Calculated properties

Formula  Symmetry  Functional  Result
BaTcBr6  No. 12  r²SCAN+rVV10  minimum technetium–bromine bond distance d_min 2.50 Å; minimum barium–bromine bond distance d_min 3.46 Å
Sr3Mg2Ag7  No. 166  DFT-r2SCAN  heat of formation -0.2 eV/atom